First-principles data

Task: estimate the optB88-vdW//rev-vdW-DF2 result for the reaction Mo(CH2CHCHCH2)3* → Mo(CH2CHCHCH2)2* + CH2CHCHCH2* on Mo(110) (remark: the same calculation in rev-vdW-DF2 missed its lab check; the barrier may be far too high, as the path may not begin at the reactant's lowest pose; no saddle, as the path falls straight to the products).
Answer: barrier along the proposed path, relative to the adsorbed reactant 1.25 eV

Q: What does RPBE//rev-vdW-DF2 give for the elementary step Hf(NH3)Br4* → HfBr4* + NH3* on HfN(100) with mixed Hf/N termination (remark: a stray imaginary mode, so a lower structure may lie near; no saddle was found on the path)?
A: The barrier along the proposed path, relative to the adsorbed reactant is 0.74 eV.

Task: estimate the RPBE//rev-vdW-DF2 result for the reaction AlH3(N(CH3)3)* → AlH3* + N(CH3)3* on Al/Co-terminated CoAl(110) precovered with 6.6 CO per nm² (0.91 nm² cell) (remark: no saddle, and the path may rise further).
Answer: barrier along the proposed path, relative to the adsorbed reactant 0.63 eV and apparent barrier along the proposed path, referenced to the gas-phase reactant -0.78 eV

Q: What does optB88-vdW//rev-vdW-DF2 give for the elementary step Ni(CO)4* → Ni(CO)3* + CO* on NiAl(110) with mixed Al/Ni termination (remark: the same calculation in rev-vdW-DF2 missed its lab check; no saddle was found on the path)?
A: The barrier along the proposed path, relative to the adsorbed reactant is 0.00 eV and the apparent barrier along the proposed path, referenced to the gas-phase reactant is -1.66 eV.

Task: estimate the rev-vdW-DF2 result for the reaction HBr* → Br* + H* on Si/Ti-terminated C54-TiSi2(131) (axes a < b < c) (remark: this method missed its lab check; probably too high; no saddle, as the path falls straight to the products; the top lies below the separated reactants or products).
Answer: barrier along the proposed path, relative to the adsorbed reactant -0.09 eV and apparent barrier along the proposed path, referenced to the gas-phase reactant -0.77 eV

Task: estimate the RPBE//rev-vdW-DF2 result for the migration of the cyclic ligand from Ru(cyclo[CCHCHCHCH])* onto the Al/Ru-terminated RuAl(110) surface, leaving a bare Ru adatom (remark: an adsorbate's ring lies on the surface, and has nearly left its metal; no saddle, and the path may rise further).
Answer: barrier along the proposed path, relative to the adsorbed reactant 1.73 eV

Q: What does RPBE//rev-vdW-DF2 give for the reaction Rh(CH2CHCHCH2)(Cp)* → Rh(Cp)* + CH2CHCHCH2* on Rh(111) precovered with 12.7 H per nm² (cell cross-section 1.57 nm^2) (remark: an adsorbate's ring lies on the surface, and has nearly left its metal; an adsorbed state may be short-lived; no saddle was found on the path; the reactant is unbound in this method, so this means little)?
A: The barrier along the proposed path, relative to the adsorbed reactant is 1.19 eV.

Task: estimate the optB88-vdW//rev-vdW-DF2 result for oxygen loss from adsorbed MoO2I2 (MoO2I2* → MoOI2* + O*) on the Mo/Si-terminated (110) slab of tetragonal MoSi2 (remark: the same calculation in rev-vdW-DF2 missed its lab check; it probably has a faster way to split; no saddle, as the path falls straight to the products).
Answer: barrier along the proposed path, relative to the adsorbed reactant 0.13 eV and apparent barrier along the proposed path, referenced to the gas-phase reactant -4.28 eV

Task: estimate the rev-vdW-DF2 result for the dissociation of adsorbed cyclo[C(CH3)(SiI)CHCHCHCH] into adsorbed cyclo[C(CH3)(Si)CHCHCHCH] and adsorbed I on the Si-terminated (210) surface of HfSi (cell axes ordered b < c < a) (remark: this method missed its lab check; no saddle, as the path falls straight to the products).
Answer: barrier along the proposed path, relative to the adsorbed reactant 0.26 eV

Q: What does rev-vdW-DF2 give for the reaction Ni(CH2CHCH2)(Cp)* → Ni(CH2CHCH2)* + (Cp)* on Ni/Si-terminated NiSi(111) precovered with 1.7 CH2CHCH2 per nm² (1.16 nm² cell) (remark: this method missed its lab check on clean surfaces' barriers; no saddle, and the path may rise further)?
A: The barrier along the proposed path, relative to the adsorbed reactant is 0.28 eV and the apparent barrier along the proposed path, referenced to the gas-phase reactant is -1.58 eV.

Task: estimate the r2SCAN+rVV10//rev-vdW-DF2 result for the reaction Al(C2H5)3* → Al(C2H5)2* + C2H5* on Al-terminated θ-CuAl2(001) precovered with 3.3 (Cp) per nm² (cell cross-section 1.83 nm^2) (remark: the same calculation in rev-vdW-DF2 missed its lab check on clean surfaces' barriers; the surface itself rearranges; the layer rearranges into a higher form than its reference, and a lower one may exist; the search may have missed a lower arrangement of the layer; the barrier may be far too high, as the top wasn't joined to the reactant; getting through the layer probably has a higher barrier; no saddle, as the path falls straight to the products).
Answer: barrier along the proposed path, relative to the adsorbed reactant 1.63 eV and apparent barrier along the proposed path, referenced to the gas-phase reactant 0.53 eV

Q: What does optB88-vdW//rev-vdW-DF2 give for the dissociation of adsorbed RhCl(CO)2 into adsorbed Rh(CO)2 and Cl on CH3-precovered Al/Rh-terminated RhAl(110) (5.9 CH3/nm²) (cell cross-section 1.01 nm^2) (remark: the same calculation in rev-vdW-DF2 missed its lab check on clean surfaces' barriers; it may split as it lands; no saddle, as the path falls straight to the products; the top lies below the separated reactants or products)?
A: The barrier along the proposed path, relative to the adsorbed reactant is -0.07 eV.

Task: estimate the optB88-vdW//rev-vdW-DF2 result for conversion of the ring species cyclo[CH(SiI)CHCHCHCH]* to cyclo[CH(Si)CHCHCHCH]* with release of I* onto Si/Ti-terminated Ti5Si3(0001) (remark: the same calculation in rev-vdW-DF2 missed its lab check; the program warned about an electronic state; no saddle, as the path falls straight to the products; the top lies below the separated reactants or products).
Answer: barrier along the proposed path, relative to the adsorbed reactant -0.17 eV

Q: What does r2SCAN+rVV10//rev-vdW-DF2 give for the reaction H2* → 2 H* on Ru(10-15) precovered with 3.0 tmm per nm² (1.35 nm² cell, tmm: trimethylenemethane) (remark: the same calculation in rev-vdW-DF2 missed its lab check on clean surfaces' barriers; the search may have missed a lower arrangement of the layer; no saddle was found on the path)?
A: The barrier along the proposed path, relative to the adsorbed reactant is 0.04 eV, the peak energy of the proposed pathway relative to the adsorbed products at infinite separation is 0.68 eV, the apparent barrier along the proposed path, referenced to the gas-phase reactant is -0.39 eV and the change in peak energy of the proposed reaction pathway from the clean surface, both referenced to the gas phase is 0.30 eV.

Task: estimate the r2SCAN+rVV10//rev-vdW-DF2 result for the reaction AlCl3* → AlCl2* + Cl* on Al-terminated Al3Ta(110) precovered with 8.6 Cl per nm² (cell cross-section 1.4 nm^2) (remark: the same calculation in rev-vdW-DF2 missed its lab check on clean surfaces' barriers; the surface itself rearranges; the layer rearranges into a higher form than its reference, and a lower one may exist; an adsorbed state may be short-lived; the layer has a lower arrangement that the search missed; the barrier may be far too high, as the path may not begin at the reactant's lowest pose; may include a further rebuilding of the surface; no saddle, and the path may rise further; the reactant is unbound in this method, so this means little).
Answer: barrier along the proposed path, relative to the adsorbed reactant 0.75 eV

Q: What does optB88-vdW//rev-vdW-DF2 give for the reaction Sc(Me-amd)Cp2* → Sc(Me-amd)(Cp)* + (Cp)* on Al/Sc-terminated Al3Sc(111) precovered with 2.5 CH3CH(CH2)CH3 per nm² (2.03 nm² cell, Me-amd: N,N'-dimethylacetamidinate) (remark: the same calculation in rev-vdW-DF2 missed its lab check on clean surfaces' barriers; the barrier may be far too high, as the path may not begin at the reactant's lowest pose; the barrier may be far too high, as the top wasn't joined to the reactant; no saddle, as the path falls straight to the products)?
A: The barrier along the proposed path, relative to the adsorbed reactant is 1.32 eV.